{"formula": "distorted cubic TaN(100) without adsorbates", "case": "surface Ta atom (bonded to 5 N, and to As of the adsorbate; 0.6 Å below the adsorbate-free surface's top heavy atom) beside intact adsorbed AsH3, surface coverage 0.65 nm⁻²", "xc": "r2SCAN+rVV10", "remark": "the thin slab distorts; the surface is metastable, as it has a lower form; at best metastable, as a reacted form is lower", "smallest bonded Ta–N distance [Å]": 2.20, "longest Ta-N bond distance [Å]": 2.31, "length of the Ta-As bond to the adsorbed species [Å]": 2.71}
{"formula": "amorphous InGaZnO4 with 6.9 OH per nm²", "case": "Ta atom (in C8H19N2Ta; bonded to 2 N, and to 3 O of the surface) of the adsorbed product of the step O-H* + O-Ta(NtBu)(NEt2)2* → (O)2Ta(NtBu)(NEt2)* + HNEt2 (earlier: Ta(NtBu)(NEt2)3 binds at O-H and loses NEt2 as HNEt2), coverage 0.86 per nm²", "xc": "r2SCAN+rVV10", "remark": "one small patch, and a learned potential made the glass; the surface is metastable, as it has a lower form; the product may have lower forms", "smallest bonded Ta–N distance [Å]": 1.78, "longest Ta-N bond distance [Å]": 1.99, "shortest Ta–O_surf bond distance [Å]": 1.95, "maximum Ta–O bond distance to the substrate [Å]": 2.50, "Δz above the uppermost heavy atom of the adsorbate-free surface [Å]": 1.1}